Simulation summary

Crystal & Space group & Case & Theory & Remark & Result \\
\hline
tetragonal GeSi3 & P-4m2 & Bi at the Ge position, alloy with an ordered atomic arrangement & DD-RSH-CAM & spin-orbit coupling matters here, and is left out; a less sure level; may be too deep; this method missed its lab check & E(0/+) - E_VBM 0.69 eV; E_CBM - E(0/+) 0.20 eV \\
Ta 2-atom cluster on α-cristobalite SiO2(101) with 4.9 F per square nanometre & - & putative global minimum, unreacted with the surface & HSE06+D3(BJ)//r²SCAN+rVV10 & the same calculation in r2SCAN+rVV10 missed its lab check; rests on an intact structure that is metastable against reacting with the surface & energy gain per atom on clustering of isolated adatoms (positive if clustering is favourable) 2.36 eV; energy to remove one atom from the cluster as an isolated adatom 4.73 eV; average energy per atom needed to remove all atoms of the cluster from the surface to vacuum as free atoms 2.75 eV \\